Task: estimate the PET-MAD-S 1.6 (machine-learned potential) result for Al2SiS (space group I-42d, No. 122).
Answer: lowest zone-centre optic mode frequency (negative when imaginary) 120.0 cm^-1, lattice thermal conductivity (κxx + κyy + κzz)/3 at 300 K 26.45 W m-1 K-1, lattice contribution to the thermal conductivity normal to the c axis at 300 K 26.90 W m-1 K-1, lattice thermal conductivity κL along c at 300 K 25.56 W m-1 K-1 and mean phonon thermal conductivity κph at 300 K, excluding phonon-isotope scattering 26.68 W m-1 K-1